Compound & Case & Functional & Remark & Energy above the wurtzite phase [meV per formula unit] \\
\hline
AlN in the flat-layer P6_3/mmc-type hexagonal structure (planarity imposed), with Ca on 4.17% and V on 2.08% of cation sites & stress-free, one quasi-random Al45Ca2VN48 cell & LDA & not checked against measurements & 159.0 \\
layered hexagonal (held flat) ZnO with Cd on 41.7% of the cation sites & stress-free, one quasi-random Zn28Cd20O48 cell & r²SCAN+rVV10 & not checked against measurements & 73.1 \\
zincblende GaN containing substitutional Mg (4.17 at.%, cation basis) and O (4.17 at.%, anion basis) & stress-free, one quasi-random Ga46Mg2N46O2 cell & r²SCAN+rVV10 & not checked against measurements & 16.5 \\
rock-salt GaN doped with 8.33 at.% Dy (cation basis) & stress-free, one quasi-random Ga44Dy4N48 cell & LDA & the same calculation in r2SCAN+rVV10 missed its lab check & 732.4 \\
rock-salt GaN doped with 12.5 at.% Sc (cation basis) & stress-free, one quasi-random Ga42Sc6N48 cell & PBEsol & the same calculation in r2SCAN+rVV10 missed its lab check & 636.1 \\
Al0.67Sc0.33N:La (12.5 cat%), layered hexagonal structure with the layers fixed flat & stress-free, one quasi-random Al26Sc16La6N48 cell & r2SCAN & not checked against measurements & 140.1 \\
zinc blende Al0.75Sc0.25N with Ge on 6.25% of the cation sites and compensating vacancies on 2.08% of the cation sites & stress-free, one quasi-random Al32Sc12Ge3N48 cell & r2SCAN & not checked against measurements & 98.8 \\
zinc blende GaN co-doped with 16.7% Mg and 16.7% Hf on the cation sites & stress-free, one quasi-random Ga32Mg8Hf8N48 cell & r2SCAN & not checked against measurements & 26.1 \\
rock-salt GaN doped with 33.3 at.% Sc (cation basis) & stress-free, one quasi-random Ga32Sc16N48 cell & PBEsol & the same calculation in r2SCAN+rVV10 missed its lab check & 305.8 \\
sphalerite-type AlN with Gd occupying 8.33% of the cation sublattice & stress-free, one quasi-random Al44Gd4N48 cell & HSE06 on r²SCAN+rVV10 geometries & not checked against measurements & 60.7 \\
zinc blende GaN with Zn on 4.17% of the cation sites and Si on 4.17% of the cation sites & stress-free, one quasi-random Ga44Zn2Si2N48 cell & r²SCAN+rVV10 & not checked against measurements & 18.1 \\
Al0.83Sc0.17N:Ga (16.7 cat%), layered hexagonal structure with the layers fixed flat & stress-free, one quasi-random Al32Sc8Ga8N48 cell & r2SCAN & not checked against measurements & 214.8 \\
cation-deficient rocksalt Zn0.67Mg0.33O with 2.08% Sn and 2.08% compensating vacancies on the cation sublattice & stress-free, one quasi-random Zn30Mg16SnO48 cell & r²SCAN+rVV10 & this method missed its lab check & -23.9 \\
Ga0.75Sc0.25N:Al (50 cat%), layered hexagonal structure with the layers fixed flat & stress-free, one quasi-random Al24Sc12Ga12N48 cell & r2SCAN & not checked against measurements & 183.2 \\
AlN:Er (4.17 cat%), layered hexagonal structure with the layers fixed flat & stress-free, one quasi-random Al46Er2N48 cell & r²SCAN+rVV10 & not checked against measurements & 220.0 \\
zinc blende ZnO with Mg on 50% of the cation sites & stress-free, one quasi-random Zn24Mg24O48 cell & HSE06 on r²SCAN+rVV10 geometries & not checked against measurements & 33.8 \\
cation-deficient rocksalt AlN with 18.8% Hf and 6.25% compensating vacancies on the cation sublattice & stress-free, one quasi-random Al36Hf9N48 cell & HSE06 on r²SCAN+rVV10 geometries & the same calculation in r2SCAN+rVV10 missed its lab check & 154.6 \\
zinc blende Ga0.75Sc0.25N with Y on 2.08% of the cation sites & stress-free, one quasi-random Ga35Sc12YN48 cell & PBEsol & not checked against measurements & 53.0 \\
sphalerite-type Al0.67Sc0.33N with Lu occupying 2.08% of the cation sublattice & stress-free, one quasi-random Al31Sc16LuN48 cell & LDA & not checked against measurements & 111.4 \\
AlN:La (16.7 cat%), layered hexagonal structure with the layers fixed flat & stress-free, one quasi-random Al40La8N48 cell & r²SCAN+rVV10 & not checked against measurements & 331.6 \\
sphalerite-type Al0.83Sc0.17N with Gd occupying 4.17% of the cation sublattice & stress-free, one quasi-random Al38Sc8Gd2N48 cell & r2SCAN & not checked against measurements & 81.0 \\
Al0.67Sc0.33N in the flat-layer P6_3/mmc-type hexagonal structure (planarity imposed), with Ca on 4.17% and Si on 4.17% of cation sites & stress-free, one quasi-random Al28Sc16Si2Ca2N48 cell & r2SCAN & not checked against measurements & 95.8 \\
ZnO:Sr (4.17 cat%), layered hexagonal structure with the layers fixed flat & stress-free, one quasi-random Zn46Sr2O48 cell & r2SCAN & not checked against measurements & 126.5 \\
calcium-doped cubic rocksalt GaN (6.25% of cation sites) with a compensating nitrogen deficiency of 2.08% of the N sites & stress-free, one quasi-random Ga45Ca3N47 cell & HSE06 on r²SCAN+rVV10 geometries & the same calculation in r2SCAN+rVV10 missed its lab check & 776.5 \\
layered hexagonal (held flat) ZnO with Cd on 25% of the cation sites & stress-free, one quasi-random Zn36Cd12O48 cell & PBEsol & not checked against measurements & 107.3 \\
zinc blende Al0.83Sc0.17N with Lu on 16.7% of the cation sites & stress-free, one quasi-random Al32Sc8Lu8N48 cell & r2SCAN & not checked against measurements & 105.9 \\
rock salt AlN with Y on 41.7% of the cation sites & stress-free, one quasi-random Al28Y20N48 cell & LDA & the same calculation in r2SCAN+rVV10 missed its lab check & 159.0 \\
ZnO:Be (25 cat%), layered hexagonal structure with the layers fixed flat & stress-free, one quasi-random Zn36Be12O48 cell & HSE06 on r²SCAN+rVV10 geometries & not checked against measurements & 179.4 \\
sphalerite-type Ga0.75Sc0.25N with La occupying 16.7% of the cation sublattice & stress-free, one quasi-random Ga28Sc12La8N48 cell & r2SCAN & not checked against measurements & 49.9 \\
layered hexagonal (held flat) Al0.67Sc0.33N with B on 8.33% of the cation sites & stress-free, one quasi-random Al28Sc16B4N48 cell & r²SCAN+rVV10 & not checked against measurements & 138.0 \\
zb-Al0.67Sc0.33N with 18.8% of the cations replaced by Be and 6.25% of the N sites left vacant for charge compensation & stress-free, one quasi-random Al23Sc16Be9N45 cell & r2SCAN & not checked against measurements & 105.4 \\
zinc blende Al0.75Sc0.25N with Hf on 12.5% of the cation sites and compensating vacancies on 4.17% of the cation sites & stress-free, one quasi-random Al28Sc12Hf6N48 cell & LDA & not checked against measurements & 160.6 \\